gamma-magnesium dihydride [No. 60] (initial space group Pca2_1) was studied in SCAN (remark: doubtful: it includes the strain energy of another functional's geometry), where its energy relative to the rutile structure equals 2.01 meV/atom.